DFT results

1. NbTaLi2O6 (space group R-3), +2.4% strain applied along the [1-100] axis: MACE-MPA-0 (machine-learned potential) mean atomic volume 11.2 Å³ per atom
2. SnRh2Ir (space group I4/mmm), +2.4% strain applied along the [001] axis: MACE-MPA-0 (machine-learned potential) mean atomic volume 15.4 Å³ per atom